Ti2TaSn (Cmcm, No. 63) / r2SCAN meta-GGA / optical reflectivity R at 450 nm 46 % / optical reflectivity R at 550 nm 50 % / optical reflectivity R at 633 nm 52 % / optical reflectivity R at 650 nm 52 %